Calculated properties

When La2PdCu3 (Fmmm) is calculated with DFT (r2SCAN), the electrical resistivity due to phonon scattering at 300 K in the direction of highest conductivity, calculated with r²SCAN is 31.79 uOhm cm, the ratio of the largest to the smallest principal resistivity calculated with r2SCAN is 1.50, the phonon-limited resistivity at 77 K from the Ziman formula (r2SCAN) is 7.70 uOhm cm, the r2SCAN relative temperature coefficient of the electron-phonon resistivity, d(ln ρ)/dT, at 300 K is 0.343 % per K, the Drude relaxation time at 300 K (r2SCAN) is 7.2 fs and the r2SCAN plasma frequency is 4.33 eV. We ran r²SCAN+U on MoFeLiO4Cl (P2_1/m) and found that its bulk elastic modulus is 58 GPa. We ran Boltzmann equation in PBEsol on Al2MgGeN4 (I-42m) (temperature: 300) and found that its average lattice thermal conductivity at 300 K from the Boltzmann transport equation (PBEsol) is 83.49 W/mK, its PBEsol Boltzmann-transport lattice thermal conductivity κ_l along the lowest-κ direction at 300 K is 81.35 W/mK, its PBEsol-BTE phonon thermal conductivity anisotropy factor (maximum/minimum) at T = 300 K is 1.04, its mean relative phonon linewidth at 300 K (BTE, PBEsol) is 0.27 % and its κ_C/(κ_P + κ_C) at T = 300 K (PBEsol phonon BTE) is 0.32 %. When Zn (Fm-3m) is calculated with Meep, on r²SCAN, the wire-grid polarizer extinction ratio at 365 nm is 29.5 dB and the wire-grid transmittance T at λ = 365 nm is 79 %.